Simulation summary

compound & space group & method & result & measured \\
\hline
Sn$_{4}$As$_{3}$I & Pm$\bar{3}$m, no. 221 & r²SCAN+rVV10 & density 6.46 g/cm³; energy above competing phases 230 meV/atom; cohesive energy 3.00 eV/atom; states at Fermi level 0.48 per eV per atom & - \\
Y$_{2}$AlH$_{2}$ & I4/mmm, no. 139 & DFT-r2SCAN & density 4.13 g/cm³; energy above competing phases 3 meV/atom; cohesive energy 3.98 eV/atom; states at Fermi level 0.24 per eV per atom & - \\
ErTl$_{3}$ & Pm$\bar{3}$m, no. 221 & DFT-r2SCAN & density 12.45 g/cm³; energy above competing phases -6 meV/atom; states at Fermi level 0.48 per eV per atom & - \\
SnO2 & P2/m & DFT (LDA) & density 6.65 g/cm³ & SnO2 (cassiterite, P42/mnm): density 7 g/cm³ (synthetic) \\